We ran ωB97M-V//ωB97X-D3(BJ) on the gas-phase dissociative ionization e⁻ + FeH2 → FeH⁺ + H + 2 e⁻ (remark: not checked against measurements) and found that its thermochemical reaction threshold ΔE(0 K) is 10.34 eV.